Simulation summary

Task: estimate the HISS result for a (10-11)-oriented surface of corundum-type vanadium sesquioxide (t_film = 6.0 Å).
Answer: maximum local spin moment 1.683 μ_B

Q: What does SevenNet-l3i5 (machine-learned potential) give for neutral v_O in Hg2Zn2OF6 [Fd-3m, No. 227] (pure-element reservoirs, 44-atom supercell)?
A: The defect formation enthalpy ΔH_f is 1.98 eV.

Task: estimate the DFT-r2SCAN result for neutral v_Cu in NiCuSn2 [Pmma, No. 51] (32 atoms/cell).
Answer: average outward relaxation of the first-neighbor shell around the defect -0.034 Å and maximum atomic displacement in the host lattice 0.229 Å

Task: estimate the PET-MAD-S 1.6 (machine-learned potential) result for FrNa2SbS4 [I-42m, No. 121].
Answer: Hill-averaged shear modulus G_H 8.66 GPa, Hill Young's modulus E_H 23.07 GPa, C11 43.12 GPa, C12 21.70 GPa, C13 14.19 GPa and C33 27.38 GPa

Experimentally, undoped Y2O3 (Ia-3) has a band gap of 5.7 eV.
Q: What does HSEsol give for In_Y (site 1 of 2) in cubic yttrium oxide (sublattice concentration 1/16)?
A: The calculated largest gap near E_F is 5.019 eV and the calculated E_gap (HOMO-LUMO) is 5.019 eV.

Task: estimate the DFT-PBEsol result for the (10-10) surface of Nb2RuAl3 [P63/mmc] (8.9 Å film).
Answer: vacuum work function 4.05 eV

Task: estimate the DFT-r2SCAN result for I_Te in Cd4Se3Te [Pc, No. 7] (sublattice concentration 1/4).
Answer: unit cell dimension a 8.487 Å, unit-cell edge length b 7.699 Å, lattice parameter c 8.467 Å, average distance from the dopant site to its 4 nearest neighbors 3.052 Å and per-atom volume change ΔV/V_0 1.749 %

Task: estimate the DFT-PBEsol result for TiNbGe [I4/mmm, No. 139].
Answer: mean density of states in a window of roughly ±0.2 eV centred on E_F 0.536 states/eV per atom, Hill-averaged shear modulus G_H 41.27 GPa, Hill Young's modulus E_H 113.7 GPa, C11 186.2 GPa, C12 180.8 GPa and C13 85.18 GPa

Q: What does DFT-PBEsol give for double perovskite Ca2AlTaO6?
A: The Hill-averaged shear modulus G_H is 107.7 GPa, the Hill Young's modulus E_H is 270.7 GPa, the Hill-averaged Poisson ratio is 0.256, the isotropic aggregate V_P is 7.529 km s⁻¹ and the transverse sound velocity v_t of the polycrystalline aggregate is 4.310 km s⁻¹.

Task: estimate the DFT-PBEsol result for the (010) surface of V5Mn6Si [Cmmm] (12.0 Å film) (remark: doubtful).
Answer: vacuum work function 5.05 eV

Q: What does DFT-HSE06 give for Ru2CoCuAl2 [P4/mmm, No. 123] (remark: doubtful: it includes the strain energy of another functional's geometry)?
A: The formation enthalpy is -0.19 eV/atom.

Task: estimate the r2SCAN+rVV10 result for neutral v_Mo in MoIrCo3Ni3 [P-4m2, No. 115] (32 atoms/cell).
Answer: mean density of states in a window of roughly ±0.4 eV centred on E_F 0.966 states/eV per atom, spin polarisation near the Fermi level -23.15 %, total spin moment per cell 26.99 μ_B and maximum local spin moment 1.950 μ_B

Task: estimate the HSE12 result for a (100)-oriented surface of Mg2Zn3Al2 [C2/m, No. 12] (t_film = 9.1 Å).
Answer: calculated band gap 0.00 eV

Q: What does optB86b-vdW give for a two-dimensional (2D) nanosheet of ZrSnS4 [P2_1/m, No. 11] (1 ML)?
A: The CBM depth below vacuum is 5.41 eV.

Q: What does DFT-PBEsol give for Nb_Ta in TaCoNiAl [F-43m, No. 216] (sublattice concentration 1/8)?
A: The substitution energy is 0.11 eV.

Q: What does vdW-DF2 give for a (010)-oriented surface of In2Ga3As3Sb2 [Cm, No. 8] (t_film = 4.2 Å)?
A: The CBM depth below vacuum is 4.12 eV.

Task: estimate the DFT-HSE06 result for a (010)-oriented surface of strontium zirconate [C2/c, No. 15] (t_film = 10.0 Å).
Answer: calculated lowest direct bandgap 4.158 eV

Task: estimate the DFT-PBEsol result for Ir_Co (next to 9 Co and 3 Mo) in MoRu6Co3 [P3m1, No. 156] (11.1% Ir doping).
Answer: unit cell dimension a 2.669 Å, lattice parameter c 20.82 Å, average distance from the dopant site to its 12 nearest neighbors 2.624 Å and per-atom volume change ΔV/V_0 0.813 %

Task: estimate the DFT-r2SCAN result for a two-dimensional (2D) nanosheet of HfTiS2Se2 [C2/m, No. 12] (1 ML).
Answer: E_vac − E_VBM 5.82 eV

Q: What does DFT-r2SCAN give for IrRh3 [Pm-3m]?
A: The unit cell dimension a is 3.811 Å.

Task: estimate the DFT-r2SCAN result for Mg3SeTe2 [Cc, No. 9].
Answer: conduction-band effective mass 0.20 m_0

Task: estimate the PET-OMat-S (machine-learned potential) result for MnAsSe [P2_1/c, No. 14].
Answer: B_0 102 GPa

Task: estimate the DFT-PBEsol result for a (101)-oriented surface of Cs3Au2Br [P4/mmm, No. 123] (t_film = 8.0 Å).
Answer: surface energy γ 0.30 J/m^2

In the lab, bulk CaTiO3 (orthorhombic perovskite, Pnma) shows a smallest direct gap of 3.5 eV (Gamma-Gamma, approximate).
Task: estimate the DFT (LDA) result for a (10-11)-oriented surface of calcium titanate [R-3, No. 148] (t_film = 8.7 Å).
Answer: calculated lowest direct bandgap 3.683 eV